CeAmV2O8 (I-4m2) by r²SCAN+U → computed Eg (with SOC) 0.00 eV
Ta2BSb (P63/mmc) by DFT (r2SCAN) → computed Eg (with SOC) 0.00 eV